| Formula | Symmetry | Case | Method | E_form [eV] |
|---|---|---|---|---|
| V2Al | I4/mmm | neutral vanadium on the Al site, Al-rich case, periodic cell with 27 atoms | GGA-PBEsol | 1.0 |